Calculations on Rb2Hg2TeSe (C2/m, #12) with PBEsol (remark: without LO-TO splitting) yield a top optical phonon of 240 cm⁻¹.

Calculations on Ti2MoC2Si (P63mc) with PBEsol (remark: without LO-TO splitting) yield a top optical phonon of 684 cm⁻¹.